Simulation summary

| formula | case | method | remark | result |
|---|---|---|---|---|
| HNMe2 adsorbed on Ru(0001), with a quarter layer of O in hcp hollows (2×2) | coverage 0.99 per nm², intact | r2SCAN+rVV10 | - | Q_Bader(adsorbate), net 0.15 e; ΔWF on adsorption -1.04 eV |
| cyclo-CCHCH(O)CHCHCH adsorbed on Ir(111) | - | rev-vdW-DF2 | - | adsorbate net charge from Bader charge analysis -0.65 e; adsorbate-induced work function change, one adsorbate per 1.03 nm² -0.87 eV; harmonic ν_max of the adsorbate 3065 1/cm |
| Al(CH3)2 adsorbate on Mo(111) | - | rev-vdW-DF2 | - | adsorbate net charge from Bader charge analysis 0.03 e; adsorbate-induced work function change, one adsorbate per 1.2 nm² -0.38 eV; harmonic ν_max of the adsorbate 2964 1/cm |
| trisilylamine adsorbed on bare Cu2O(111) | not dissociated, surface concentration 0.81E14 cm-2 | r2SCAN+rVV10 | partly dissociated, with a bond stretched by over 18%; the surface is metastable, as it has a lower form; at best metastable, as a reacted form is lower in r2SCAN+rVV10 | Q_Bader(adsorbate), net 0.51 e; adsorbate-induced shift of the vacuum level -0.55 eV |
| OOH adsorbed on Rh(111) | - | rev-vdW-DF2 | a bond is so stretched that an adsorbate may be little more than its pieces; some starts fell apart, so it may be short-lived | adsorbate net charge from Bader charge analysis -0.66 e; adsorbate-induced work function change, one adsorbate per 1.01 nm² 0.16 eV; harmonic ν_max of the adsorbate 3609 1/cm |
| MeSH adsorbed on TiN(111), with a full layer of O in the places of the next N | not dissociated, surface concentration 1.08E14 cm-2 | r2SCAN+rVV10 | an idealized termination | Q_Bader(adsorbate), net 0.18 e; ΔWF on adsorption -1.19 eV |
| MoO2Cl2 adsorption on Si(100)-2×1 with a single Cl on each atom of every dimer | not dissociated, surface concentration 0.85E14 cm-2 | r2SCAN+rVV10 | at best metastable, as a reacted form is lower in r2SCAN+rVV10 | Q_Bader(adsorbate), net -0.01 e; adsorbate-induced shift of the vacuum level 0.32 eV |
| Mo(CO)6 adsorbed on α-cristobalite SiO2(101) with 4.9 single silanols per nm² | coverage 0.61 per nm², intact | r2SCAN+rVV10 | - | Q_Bader(adsorbate), net -0.01 e; adsorbate-induced shift of the vacuum level 0.02 eV |
| SiPh(OMe)3 adsorbed on hydroxylated anatase TiO2(001), with 4.7 terminal OH per nm² | not dissociated, surface concentration 0.39E14 cm-2 | r2SCAN+rVV10 | the real surface's reconstruction is left out | Q_Bader(adsorbate), net 0.26 e; adsorbate-induced shift of the vacuum level -0.46 eV |
| atomic O adsorbed on bare NiSi(010), in the setting Pnma, whose b is the shortest axis | θ = 0.89 nm⁻² | r2SCAN+rVV10 | the thin slab distorts; the surface is metastable, as it has a lower form; a bond of the surface opens | Q_Bader(adsorbate), net -1.63 e; ΔWF on adsorption 0.21 eV; adsorbate magnetic moment, Hirshfeld spin analysis, magnitude 0.00 Bohr magnetons |
| P(OMe)3 adsorbed on hydroxylated α-Al2O3(0001), with 15.3 bridging OH per nm² | not dissociated, surface concentration 0.73E14 cm-2 | r2SCAN+rVV10 | - | Q_Bader(adsorbate), net 0.01 e; adsorbate-induced shift of the vacuum level 0.18 eV |
| CH3C(C)N adsorbed on the Al-terminated Al3Ta(110) surface | - | rev-vdW-DF2 | - | adsorbate net charge from Bader charge analysis -2.88 e; adsorbate-induced work function change, one adsorbate per 1.4 nm² -0.23 eV; harmonic ν_max of the adsorbate 3040 1/cm |